First-principles data

Within r2SCAN meta-GGA, LuRhO3 (Pca21) is found to have a net spin moment of 0.0 μB/atom. Y7As3Se6 (R-3) was studied in r2SCAN meta-GGA, where its net spin moment equals 0.0 μB/atom. Within r2SCAN meta-GGA, InPaO4 (I41/a) is found to have a net spin moment of 0.0 μB/atom. Within HSE06 hybrid DFT, CuReO4 (copper(I) perrhenate) (Cmcm) is found to have a net spin moment of 0.0 μB/atom. Ti4Au2SiN2 (P63/mmc) was studied in r2SCAN meta-GGA, where its net spin moment equals 0.0 μB/atom. Within HSE06 hybrid DFT, orthorhombic barium orthosilicate is found to have a net spin moment of 0.0 μB/atom. BaNiAs2O7 (P-1) was studied in r²SCAN+U, where its net spin moment equals 0.0 μB/atom. Within HSEsol, CuP3 (I-42d) is found to have a net spin moment of 0.0 μB/atom. Within r2SCAN meta-GGA, Zr2SiPSe2 (P-4m2) is found to have a net spin moment of 0.0 μB/atom. Bi2SbO6 (C2/c) was studied in HSE06 hybrid DFT, where its net spin moment equals 0.0 μB/atom. Within r2SCAN meta-GGA, SrIn14TcO24 (P-1) (remark: the magnetic order is undecided) is found to have a net spin moment of 0.1 μB/atom. Mg4Be6O(PO4)6 (P23) was studied in r2SCAN meta-GGA, where its net spin moment equals 0.0 μB/atom. Mg7Si6PoF42 (R-3) was studied in r2SCAN meta-GGA, where its net spin moment equals 0.0 μB/atom. Sr7CrTa4V4O24 (P2/c) was studied in r²SCAN+U (remark: the magnetic order is undecided), where its net spin moment equals 0.1 μB/atom. CoRh2Zn (P4/mmm) was studied in r2SCAN meta-GGA, where its net spin moment equals 0.9 μB/atom. BiTa7V7ReO40 (Cm) was studied in r²SCANh, where its net spin moment equals 0.0 μB/atom.